Within r2SCAN+SOC, holes in monoclinic Ba3MoO6 (space group P21/c) (remark: The holes are so heavy that they may hop rather than move in bands, which the calculation assumes) is found to have a thermopower S with 1e+18 carriers/cm³ at 600 K of 804 uV/K, a thermopower S with 1e+19 carriers/cm³ at 600 K of 606 uV/K, a thermopower S with 1e+20 carriers/cm³ at 600 K of 408 uV/K and a thermopower S with 1e+21 carriers/cm³ at 600 K of 208 uV/K.

Holes in trigonal Ge2Sb2S5 (space group P-3m1) was studied in r2SCAN+SOC (remark: The undoped crystal's own electrons and holes change the coefficient by 10 μV/K or more up to 10²⁰ per cm³ at 300 K, up to 10²⁰ at 600 K and up to 10²¹ at 900 K, and the second set's often at heavier doping and lower temperature too. Those values, of which some even have their sign reversed, hang on the overlap, and on giving electrons and holes the same relaxation time. r2SCAN can close a real gap. HSE06 gives these bands a gap of 0.07 eV), where its thermopower S with 1e+18 carriers/cm³ at 600 K equals -45 uV/K, its thermopower S with 1e+19 carriers/cm³ at 600 K equals -44 uV/K, its thermopower S with 1e+20 carriers/cm³ at 600 K equals -24 uV/K and its thermopower S with 1e+21 carriers/cm³ at 600 K equals 39 uV/K.

Within r2SCAN+SOC, holes in rhombohedral CdInAsS (space group R3m) (remark: The undoped crystal's own electrons and holes change the coefficient by 10 μV/K or more up to 10¹⁸ per cm³ at 600 K and up to 10¹⁹ at 900 K, and the second set's often at heavier doping and lower temperature too. Those values, of which some even have their sign reversed, hang on the gap, and on giving electrons and holes the same relaxation time. r2SCAN usually makes a gap too narrow. HSE06 gives these bands a gap of 0.80 eV) is found to have a thermopower S with 1e+18 carriers/cm³ at 600 K of 482 uV/K, a thermopower S with 1e+19 carriers/cm³ at 600 K of 319 uV/K, a thermopower S with 1e+20 carriers/cm³ at 600 K of 167 uV/K and a thermopower S with 1e+21 carriers/cm³ at 600 K of 66 uV/K.

Holes in monoclinic TiGe2O6 (space group C2/c) was studied in HSE06+SOC, where its thermopower S with 1e+18 carriers/cm³ at 600 K equals 783 uV/K, its thermopower S with 1e+19 carriers/cm³ at 600 K equals 584 uV/K, its thermopower S with 1e+20 carriers/cm³ at 600 K equals 386 uV/K and its thermopower S with 1e+21 carriers/cm³ at 600 K equals 192 uV/K.

Within r2SCAN+SOC, electrons in triclinic KNaS2O7 (space group P-1) is found to have a thermopower S with 1e+18 carriers/cm³ at 600 K of -516 uV/K, a thermopower S with 1e+19 carriers/cm³ at 600 K of -320 uV/K and a thermopower S with 1e+20 carriers/cm³ at 600 K of -141 uV/K.

Within r2SCAN+SOC, electrons in trigonal SrHfTeO6 (space group P-31c) is found to have a thermopower S with 1e+18 carriers/cm³ at 600 K of -560 uV/K, a thermopower S with 1e+19 carriers/cm³ at 600 K of -363 uV/K, a thermopower S with 1e+20 carriers/cm³ at 600 K of -184 uV/K and a thermopower S with 1e+21 carriers/cm³ at 600 K of -62 uV/K.

Within r2SCAN+SOC, holes in hexagonal Ba4OCl6 (space group P63mc) (remark: The holes are so heavy that they may hop rather than move in bands, which the calculation assumes) is found to have a thermopower S with 1e+18 carriers/cm³ at 600 K of 797 uV/K, a thermopower S with 1e+19 carriers/cm³ at 600 K of 599 uV/K, a thermopower S with 1e+20 carriers/cm³ at 600 K of 400 uV/K and a thermopower S with 1e+21 carriers/cm³ at 600 K of 199 uV/K.

Electrons in tetragonal Ag2AlBS4 (space group I-4) was studied in r2SCAN+SOC, where its thermopower S with 1e+18 carriers/cm³ at 600 K equals -437 uV/K, its thermopower S with 1e+19 carriers/cm³ at 600 K equals -250 uV/K and its thermopower S with 1e+20 carriers/cm³ at 600 K equals -121 uV/K.

Holes in orthorhombic AlSiP3 (space group Pnma) was studied in r2SCAN+SOC (remark: The undoped crystal's own electrons and holes change the coefficient by 10 μV/K or more up to 10¹⁸ per cm³ at 600 K and up to 10¹⁹ at 900 K, and the second set's often at heavier doping and lower temperature too. Those values hang on the gap, and on giving electrons and holes the same relaxation time. r2SCAN usually makes a gap too narrow. HSE06 gives these bands a gap of 0.87 eV), where its thermopower S with 1e+18 carriers/cm³ at 600 K equals 442 uV/K, its thermopower S with 1e+19 carriers/cm³ at 600 K equals 389 uV/K, its thermopower S with 1e+20 carriers/cm³ at 600 K equals 197 uV/K and its thermopower S with 1e+21 carriers/cm³ at 600 K equals 38 uV/K.

Within r2SCAN+SOC, holes in huntite CaMg3(CO3)4 (remark: The holes are so heavy that they may hop rather than move in bands, which the calculation assumes) is found to have a thermopower S with 1e+18 carriers/cm³ at 600 K of 798 uV/K, a thermopower S with 1e+19 carriers/cm³ at 600 K of 600 uV/K, a thermopower S with 1e+20 carriers/cm³ at 600 K of 401 uV/K and a thermopower S with 1e+21 carriers/cm³ at 600 K of 196 uV/K.

Holes in Ca2ZnBi2 (space group Cmc21) was studied in HSE06+SOC, where its thermopower S with 1e+18 carriers/cm³ at 600 K equals -21 uV/K, its thermopower S with 1e+19 carriers/cm³ at 600 K equals -9 uV/K and its thermopower S with 1e+20 carriers/cm³ at 600 K equals 67 uV/K.

Electrons in trigonal Ca3Cu2Zn2As4 (space group P-3m1) was studied in r2SCAN+SOC (remark: The undoped crystal's own electrons and holes change the coefficient by 10 μV/K or more up to 10¹⁸ per cm³ at 300 K, up to 10¹⁹ at 600 K and up to 10²⁰ at 900 K, and the second set's often at heavier doping and lower temperature too. Those values, of which some even have their sign reversed, hang on the gap, and on giving electrons and holes the same relaxation time. r2SCAN usually makes a gap too narrow. HSE06 gives these bands a gap of 0.61 eV), where its thermopower S with 1e+18 carriers/cm³ at 600 K equals -15 uV/K, its thermopower S with 1e+19 carriers/cm³ at 600 K equals -203 uV/K, its thermopower S with 1e+20 carriers/cm³ at 600 K equals -212 uV/K and its thermopower S with 1e+21 carriers/cm³ at 600 K equals -105 uV/K.

Within r2SCAN+SOC, electrons in triclinic Lu4Zr3O12 (space group P-1) is found to have a thermopower S with 1e+18 carriers/cm³ at 600 K of -690 uV/K, a thermopower S with 1e+19 carriers/cm³ at 600 K of -492 uV/K, a thermopower S with 1e+20 carriers/cm³ at 600 K of -297 uV/K and a thermopower S with 1e+21 carriers/cm³ at 600 K of -122 uV/K.

Within HSE06+SOC, electrons in orthorhombic BaLaAgSe3 (space group Cmcm) is found to have a thermopower S with 1e+18 carriers/cm³ at 600 K of -540 uV/K, a thermopower S with 1e+19 carriers/cm³ at 600 K of -343 uV/K, a thermopower S with 1e+20 carriers/cm³ at 600 K of -160 uV/K and a thermopower S with 1e+21 carriers/cm³ at 600 K of -48 uV/K.

Holes in BiMgTeO6 (space group P-31c) was studied in HSE06+SOC, where its thermopower S with 1e+18 carriers/cm³ at 600 K equals 6 uV/K, its thermopower S with 1e+19 carriers/cm³ at 600 K equals 6 uV/K, its thermopower S with 1e+20 carriers/cm³ at 600 K equals 7 uV/K and its thermopower S with 1e+21 carriers/cm³ at 600 K equals 20 uV/K.

Electrons in tetragonal MgHfPd2Bi2 (space group I-42d) was studied in HSE06+SOC, where its thermopower S with 1e+18 carriers/cm³ at 600 K equals 32 uV/K, its thermopower S with 1e+19 carriers/cm³ at 600 K equals 11 uV/K, its thermopower S with 1e+20 carriers/cm³ at 600 K equals -113 uV/K and its thermopower S with 1e+21 carriers/cm³ at 600 K equals -92 uV/K.

Holes in C2H4AgN5O5 (space group Cc) was studied in HSE06+SOC (remark: The holes are so heavy that they may hop rather than move in bands, which the calculation assumes), where its thermopower S with 1e+18 carriers/cm³ at 600 K equals 793 uV/K, its thermopower S with 1e+19 carriers/cm³ at 600 K equals 595 uV/K, its thermopower S with 1e+20 carriers/cm³ at 600 K equals 397 uV/K and its thermopower S with 1e+21 carriers/cm³ at 600 K equals 199 uV/K.

Holes in LaTaO4 (space group I41/a) was studied in r2SCAN+SOC, where its thermopower S with 1e+18 carriers/cm³ at 600 K equals 832 uV/K, its thermopower S with 1e+19 carriers/cm³ at 600 K equals 634 uV/K, its thermopower S with 1e+20 carriers/cm³ at 600 K equals 435 uV/K and its thermopower S with 1e+21 carriers/cm³ at 600 K equals 237 uV/K.

Within HSE06+SOC, electrons in LaYO2Te (space group I4mm) is found to have a thermopower S with 1e+18 carriers/cm³ at 600 K of -726 uV/K, a thermopower S with 1e+19 carriers/cm³ at 600 K of -528 uV/K, a thermopower S with 1e+20 carriers/cm³ at 600 K of -329 uV/K and a thermopower S with 1e+21 carriers/cm³ at 600 K of -126 uV/K.

Within HSE06+SOC, electrons in orthorhombic BaHfF6 (space group Cmme) is found to have a thermopower S with 1e+18 carriers/cm³ at 600 K of -722 uV/K, a thermopower S with 1e+19 carriers/cm³ at 600 K of -525 uV/K, a thermopower S with 1e+20 carriers/cm³ at 600 K of -330 uV/K and a thermopower S with 1e+21 carriers/cm³ at 600 K of -161 uV/K.

Within HSE06+SOC, holes in monoclinic BaSrMgSi2O7 (space group P21) (remark: The holes are so heavy that they may hop rather than move in bands, which the calculation assumes) is found to have a thermopower S with 1e+18 carriers/cm³ at 600 K of 818 uV/K, a thermopower S with 1e+19 carriers/cm³ at 600 K of 619 uV/K, a thermopower S with 1e+20 carriers/cm³ at 600 K of 421 uV/K and a thermopower S with 1e+21 carriers/cm³ at 600 K of 222 uV/K.

Holes in orthorhombic Al4CO4 (space group Cmc21) was studied in HSE06+SOC (remark: The holes are so heavy that they may hop rather than move in bands, which the calculation assumes), where its thermopower S with 1e+18 carriers/cm³ at 600 K equals 852 uV/K, its thermopower S with 1e+19 carriers/cm³ at 600 K equals 654 uV/K, its thermopower S with 1e+20 carriers/cm³ at 600 K equals 455 uV/K and its thermopower S with 1e+21 carriers/cm³ at 600 K equals 255 uV/K.

Electrons in orthorhombic Al2SnO5 (space group Cmcm) was studied in HSE06+SOC, where its thermopower S with 1e+18 carriers/cm³ at 600 K equals -467 uV/K, its thermopower S with 1e+19 carriers/cm³ at 600 K equals -273 uV/K and its thermopower S with 1e+20 carriers/cm³ at 600 K equals -106 uV/K.

Electrons in tetragonal SrB2C2 (space group I4/mcm) was studied in HSE06+SOC, where its thermopower S with 1e+18 carriers/cm³ at 600 K equals -590 uV/K, its thermopower S with 1e+19 carriers/cm³ at 600 K equals -394 uV/K, its thermopower S with 1e+20 carriers/cm³ at 600 K equals -203 uV/K and its thermopower S with 1e+21 carriers/cm³ at 600 K equals -69 uV/K.

Holes in Ba3SeS2 (space group P-3m1) was studied in r2SCAN+SOC, where its thermopower S with 1e+18 carriers/cm³ at 600 K equals 701 uV/K, its thermopower S with 1e+19 carriers/cm³ at 600 K equals 503 uV/K, its thermopower S with 1e+20 carriers/cm³ at 600 K equals 312 uV/K and its thermopower S with 1e+21 carriers/cm³ at 600 K equals 150 uV/K.

Holes in 1T-HfS2 was studied in r2SCAN+SOC (remark: The undoped crystal's own electrons and holes change the coefficient by 10 μV/K or more up to 10¹⁸ per cm³ at 900 K, and the second set's often at heavier doping and lower temperature too. Those values hang on the gap, and on giving electrons and holes the same relaxation time. r2SCAN usually makes a gap too narrow. HSE06 gives these bands a gap of 1.84 eV), where its thermopower S with 1e+18 carriers/cm³ at 600 K equals 651 uV/K, its thermopower S with 1e+19 carriers/cm³ at 600 K equals 453 uV/K, its thermopower S with 1e+20 carriers/cm³ at 600 K equals 256 uV/K and its thermopower S with 1e+21 carriers/cm³ at 600 K equals 95 uV/K.

Within HSE06+SOC, electrons in CsCl-type ZrRu is found to have a thermopower S with 1e+18 carriers/cm³ at 600 K of 9 uV/K, a thermopower S with 1e+19 carriers/cm³ at 600 K of 9 uV/K, a thermopower S with 1e+20 carriers/cm³ at 600 K of 9 uV/K and a thermopower S with 1e+21 carriers/cm³ at 600 K of 8 uV/K.

Holes in tetragonal Sr2CuInO3S (space group P4/nmm) was studied in r2SCAN+SOC (remark: The undoped crystal's own electrons and holes change the coefficient by 10 μV/K or more up to 10¹⁸ per cm³ at 900 K, and the second set's often at heavier doping and lower temperature too. Those values hang on the gap, and on giving electrons and holes the same relaxation time. r2SCAN usually makes a gap too narrow. HSE06 gives these bands a gap of 2.00 eV), where its thermopower S with 1e+18 carriers/cm³ at 600 K equals 673 uV/K, its thermopower S with 1e+19 carriers/cm³ at 600 K equals 474 uV/K, its thermopower S with 1e+20 carriers/cm³ at 600 K equals 277 uV/K and its thermopower S with 1e+21 carriers/cm³ at 600 K equals 87 uV/K.

Electrons in 1T-ZrSe2 (space group P-3m1) was studied in HSE06+SOC, where its thermopower S with 1e+18 carriers/cm³ at 600 K equals -666 uV/K, its thermopower S with 1e+19 carriers/cm³ at 600 K equals -472 uV/K, its thermopower S with 1e+20 carriers/cm³ at 600 K equals -279 uV/K and its thermopower S with 1e+21 carriers/cm³ at 600 K equals -120 uV/K.

Within HSE06 hybrid DFT, holes in monoclinic ErCl3 (space group C2/m) is found to have a thermopower S with 1e+18 carriers/cm³ at 600 K of 708 uV/K, a thermopower S with 1e+19 carriers/cm³ at 600 K of 510 uV/K, a thermopower S with 1e+20 carriers/cm³ at 600 K of 314 uV/K and a thermopower S with 1e+21 carriers/cm³ at 600 K of 137 uV/K.

Within r2SCAN+SOC, holes in K4PdP2S8 (space group P-1) is found to have a thermopower S with 1e+18 carriers/cm³ at 600 K of 757 uV/K, a thermopower S with 1e+19 carriers/cm³ at 600 K of 559 uV/K, a thermopower S with 1e+20 carriers/cm³ at 600 K of 361 uV/K and a thermopower S with 1e+21 carriers/cm³ at 600 K of 166 uV/K.

Electrons in trigonal Ba4Nb2O9 (space group P-3m1) was studied in HSE06+SOC, where its thermopower S with 1e+18 carriers/cm³ at 600 K equals -731 uV/K, its thermopower S with 1e+19 carriers/cm³ at 600 K equals -533 uV/K, its thermopower S with 1e+20 carriers/cm³ at 600 K equals -336 uV/K and its thermopower S with 1e+21 carriers/cm³ at 600 K equals -143 uV/K.